DFT results

[Ni(NH3)2(OH)(H2O)3]+ in aqueous media (spin-1 octahedral complex) was studied in ωB97M-V/SMD//B3LYP-D4 with no outer waters, where its lowest Wiberg bond order from Ni to ammonia equals 0.22, its highest Wiberg bond order from Ni to ammonia equals 0.23, its WBI(Ni–OH) equals 0.24, its min. Ni–O(aqua) Wiberg bond order (WBO) equals 0.11 and its highest Wiberg bond index (WBI) between Ni and a coordinated water molecule equals 0.14.
aqueous [Ni(NH3)4(H2O)2]²⁺ (octahedral, triplet) was studied in ωB97M-V/SMD//B3LYP-D4 with no outer waters, where its lowest Wiberg bond order from Ni to ammonia equals 0.21, its highest Wiberg bond order from Ni to ammonia equals 0.22 and its Wiberg bond order between Ni and coordinated water equals 0.12.